With r2SCAN meta-GGA, we obtain for Zn3WN4 (I-42m, tetragonal) (remark: signs depend on the cell's orientation) a second-harmonic coefficient (d14) of -22.3 pm/V. Calculations on SrBi2Nb2O9 (strontium bismuth niobate) (Cmc21, orthorhombic) with r2SCAN meta-GGA (remark: signs depend on the cell's orientation) yield a second-harmonic coefficient (d33) of -11.6 pm/V, a second-harmonic coefficient (d32) of -5.60 pm/V and a second-harmonic coefficient (d31) of -2.27 pm/V.